| crystal | case | theory | remark | result |
|---|---|---|---|---|
| Ga dangling bond back-bonded to three N atoms near the interface of Si3N4 on the polar faces of GaN | 0.6 Å into the GaN from interface 1, the Ga face, (0001), of GaN against Si3N4 | HSE | one site in one model; a metastable level; the defect moves or rebonds away from this site; this method failed its lab check on Si and SiC; includes rebonding | vertical CTL from q = 0 to q = -1 with respect to the GaN VBM 3.84 eV; mass-weighted atomic displacement on charge capture or emission, ΔQ (0/-1) 6.2 amu^½ Å |
| interstitial H near the Al2O3/GaN(0001) interface | 4.6 Å into the amorphous Al2O3 from interface 2, the N face, (000-1), of GaN against Al2O3, bonded to 1 O at charge +1, bonded to 1 Al at charge -1 | HSE | one site in one model; a metastable level; this method missed its lab check; includes rebonding | vertical CTL from q = 0 to q = -1 with respect to the GaN VBM 3.25 eV; relaxation energy after the vertical transition from charge 0 to -1 2.12 eV; mass-weighted atomic displacement on charge capture or emission, ΔQ (0/-1) 3.9 amu^½ Å |
| N-vacancy defect near the interface of pseudomorphically strained Al0.25Ga0.75N on GaN(0001) | 6.2 Å into the GaN from interface 2, the N face, (000-1), of GaN against Al0.25Ga0.75N, at a site bonded to 4 Ga | HSE | one site in one model; this method missed its lab check | vertical CTL from q = +1 to q = 0 with respect to the GaN VBM 3.70 eV; relaxation energy after the vertical transition from charge +1 to 0 0.60 eV; vertical CTL from q = 0 to q = +1 with respect to the GaN VBM 2.29 eV; relaxation energy after the vertical transition from charge 0 to +1 0.81 eV; mass-weighted atomic displacement on charge capture or emission, ΔQ (+1/0) 3.2 amu^½ Å |